{"compound": "BN", "space_group": "#216", "system": "Si substituting for B (Si_B), in the q = +1 charge state", "method": "r2SCAN", "distance from Si to N (the 4 nearest N) [Å]": 1.68, "stretching force constant between Si and N (the 4 nearest N) [eV/Å²]": 24.2}